Computed values

1. Al(N(CH3)2)Cl* on Al/Sc-terminated Al3Sc(111): rev-vdW-DF2 shortest bond from adsorbate Al to surface Al 2.67 Å, shortest bond from adsorbate Al to surface Sc 2.85 Å, shortest bond from adsorbate N to surface Sc 2.35 Å, Al-N bond length within the adsorbate 1.90 Å, C-N bond length within the adsorbate 1.48 Å, Al-Cl bond length within the adsorbate 2.13 Å
2. atomic Al adsorbed on Al-terminated RuAl(100) precovered with 20.5 O per nm², periodic surface cell of 1.07 square nanometres: rev-vdW-DF2 (remark: the surface itself rearranges; an adsorbed state may be short-lived; the layer has a lower arrangement that the search missed; may include a further rebuilding of the surface) shortest bond from adsorbate Al to surface Al 2.48 Å
3. AlH2(CH3CH(CH3)O) adsorbed on Al-terminated Al3Ti(110): rev-vdW-DF2 shortest bond from adsorbate Al to surface Al 2.71 Å, shortest bond from adsorbate Al to surface Ti 2.80 Å, shortest bond from adsorbate O to surface Al 1.87 Å, shortest bond from adsorbate H to surface Al 1.74 Å, C-C bond length within the adsorbate 1.52 Å, Al-O bond length within the adsorbate 1.88 Å
4. Al(C2H5)2Cp adsorbed on Al-terminated Al3Ta(110): rev-vdW-DF2 (remark: some starts fell apart, so it may be short-lived) shortest bond from adsorbate Al to surface Al 2.79 Å, shortest bond from adsorbate C to surface Al 2.53 Å, longest Al-C bond length within the adsorbate 2.15 Å, longest C-C bond length within the adsorbate 1.54 Å
5. atomic Al adsorbed on Al-terminated θ-CuAl2(001) precovered with 2.7 dmap per nm², 1.83 nm² cell, dmap: 1-dimethylamino-2-propoxide: rev-vdW-DF2 (remark: the surface itself rearranges; the search may have missed a lower arrangement of the layer) shortest bond from adsorbate Al to surface Al 2.51 Å, shortest bond from adsorbate Al to surface Cu 2.81 Å
6. AlCl3 adsorbed on the clean AlN(10-10) surface, associative (non-dissociative) adsorption at 1.08 nm⁻²: r2SCAN+rVV10 (remark: at best metastable, as a reacted form is lower in r2SCAN+rVV10) shortest bond from adsorbate Al to surface Al 2.44 Å, shortest bond from adsorbate Cl to surface Al 2.34 Å, shortest bond from adsorbate Al to surface N 1.99 Å, largest change in Al-Cl bond length on adsorption 0.343 Å
7. Al(CH3)ClF adsorbed on Al-terminated γ-TiAl(110): rev-vdW-DF2 shortest bond from adsorbate Al to surface Al 2.82 Å, shortest bond from adsorbate Al to surface Ti 2.84 Å, shortest bond from adsorbate Cl to surface Al 2.37 Å, shortest bond from adsorbate F to surface Al 1.87 Å, Al-C bond length within the adsorbate 1.97 Å, C-H bond length within the adsorbate 1.10 Å
8. Al(N(CH3)2)3F on Al/Ir-terminated IrAl(110): rev-vdW-DF2 shortest bond from adsorbate Al to surface Al 3.08 Å, shortest bond from adsorbate N to surface Al 2.05 Å, shortest bond from adsorbate N to surface Ir 2.31 Å, longest Al-N bond length within the adsorbate 1.94 Å, longest C-N bond length within the adsorbate 1.49 Å, Al-F bond length within the adsorbate 1.69 Å